r2SCAN gives NaMg2Pd2Pt [P4/mmm] a minimum eigenvalue of the electron-phonon resistivity tensor ρe-ph at room temperature of 2.88 uOhm cm, a ρ_max/ρ_min over crystal directions of 1.48, a phonon-limited resistivity at 77 K from the Ziman formula (r2SCAN) of 0.62 uOhm cm, a temperature coefficient of the phonon-limited resistivity at room temperature in r2SCAN of 0.354 % per K, an electron transport lifetime τtr at room temperature (Drude model, r2SCAN) of 36.9 fs and an intraband plasma energy at the r2SCAN level of 6.41 eV.

PBE predicts that Y2PtAu [Fm-3m] has a D_calc of 10.57 g cm⁻³, an energy above the lowest-energy combination of other phases of 58 meV atom⁻¹, a cohesive energy (E_coh) of 5.27 eV atom⁻¹ and a DOS(EF) of 0.70 per eV per atom.

PBEsol+DMFT at 600 K, paramagnetic gives CrBr2 [C2/m] (double counting: following, kelvin: 600) a PM-state E_gap (DMFT) of 1.4 eV, a largest persistent on-site moment along one axis in the paramagnetic DMFT solution of 4.0 μB and a largest single-axis instantaneous local moment from dynamical mean-field theory of 4.05 μB.

r2SCAN gives RbBiO3 [Pm-3m] a spectral width of the hyperbolic region of 0.00 eV, a CIELAB chroma of 15, a L* value of 52, a CIELAB a* of -14, a CIELAB yellow-blue coordinate b* of 4 and a lowest plasma energy ħω_p over all polarisations of 2.51 eV.

r²SCAN+rVV10 predicts that AlSCl [P2_1/c] has a magnetic moment per atom of 0.0 μ_B/atom.

HSE06 gives LiNbS2 [R3m] a calculated bandgap of 1.2 eV.

r2SCAN gives Zr2P3S [P4mm] a D_calc of 5.01 g cm⁻³, an energy above the lowest-energy combination of other phases of 37 meV atom⁻¹, a cohesive energy (E_coh) of 5.32 eV atom⁻¹ and a DOS(EF) of 0.18 per eV per atom.

r²SCAN+rVV10 gives ordered Hg0.5Zn0.5Te [R3m] a magnetic moment per atom of 0.0 μ_B/atom.

LDA against the same structure gives Y2Pd6B [P4/mmm] (compare: structure) a ΔE (LDA) relative to the lower-lying structure reported for this attempt of 52 meV atom⁻¹.

r2SCAN gives CaHf(BO3)2 [R-3] a D_calc of 4.97 g cm⁻³, an energy above the lowest-energy combination of other phases of -2 meV atom⁻¹ and a cohesive energy (E_coh) of 6.98 eV atom⁻¹.

vdW-DF3-opt2 predicts that TaS3 [P2_1/m] has a ΔEf of -0.9 eV atom⁻¹.

r2SCAN predicts that Y2Mg2In [I4/mmm] has a volume of 26 Å³ per atom.

r2SCAN gives SrCdAsH [P4/nmm] a magnetic moment per atom of 0.0 μ_B/atom.

a learned potential, quasi-harmonic to first order, on a structure that the potential relaxed and DFT didn't gives LuIr2In [Fm-3m] a thermal expansion coefficient along the c axis at room temperature from a machine-learned potential of 8.5 ×10⁻⁶ K⁻¹.

r2SCAN predicts that Y2IrPtP2 [P-6m2] (no spin) has a D_calc of 9.16 g cm⁻³ and a DOS(EF) of 0.485 per eV per atom.

phonons alone in PBEsol, at 300 K predicts that LiYSb2 [P4/nmm] has an electron mean free path λ (300 K) of 10.9 nm.

r2SCAN gives KSb3Te2 [P-3m1] a ΔEf of -0.3 eV atom⁻¹.

r²SCAN+rVV10 predicts that LaIn3 [Pm-3m] has a volume of 27 Å³ per atom.

r²SCAN+rVV10 with independent particles and G0W0's gap, at long wavelengths gives HfGeSb2Te6 [Cm] (gap: G0W0, wavelength: 1064, thickness: 500) a static refractive index in the independent-particle approximation of 4.03 and an IPA birefringence Δn(0) in the static limit of 0.416.

PBEsol, fully quasi-harmonic gives Y2CH2 [P-3m1] an average linear CTE at room temperature from full quasi-harmonic PBEsol calculations of 8.2 ×10⁻⁶ K⁻¹.

r²SCAN+rVV10 with independent particles and HSE06's gap, at long wavelengths gives Cs2Pd3S4 [Fmmm] an IPA birefringence Δn(0) in the static limit of 0.038 and a static refractive index in the independent-particle approximation of 2.50.

HSE06+D3 predicts that AgSbPoI2 [R3m] has a volume of 32 Å³ per atom.

r2SCAN predicts that TlScS2 [R-3m] has a volume of 23 Å³ per atom.

In the lab, Na3Bi (P63/mmc) shows a formation enthalpy of -191 kJ/mol. r²SCAN+rVV10 gives hexagonal Na3Bi [P6_3/mmc] a ΔEf of -0.5 eV atom⁻¹.

r2SCAN predicts that brannerite-type ZnV2O6 has an optical dielectric constant of 5.63.

r2SCAN predicts that CsPb2S2F [Imm2] has a magnetic moment per atom of 0.0 μ_B/atom.

rev-vdW-DF2 gives RaAc2Te3S3 [Pmmn] a ΔEf of -1.7 eV atom⁻¹.

r²SCAN+rVV10 gives Hg(IO3)2 [P21] a total (electronic + ionic) dielectric constant of 14.

phonons alone in r²SCAN, at 300 K gives Tc2Al [I4/mmm] an electron mean free path λ (300 K) of 9.8 nm.

r²SCAN+rVV10 predicts that HgMo3Se6 [P-6m2] has a D_calc of 7.48 g cm⁻³, an energy above the lowest-energy combination of other phases of 7 meV atom⁻¹ and a cohesive energy (E_coh) of 4.17 eV atom⁻¹.

r2SCAN predicts that Al4ZrN5 [R3m] has a ΔEf of -1.6 eV atom⁻¹.

r2SCAN predicts that KSbTeO6 [P312] has a calculated bandgap of 3.5 eV.